First-principles data

## NiFe, (110) thin film, ≈10-Å-thick layer, film plane {110} in the underlying cubic frame, outermost Fe exchanged for Co
PBEsol results
computed band-gap energy: 0.00 eV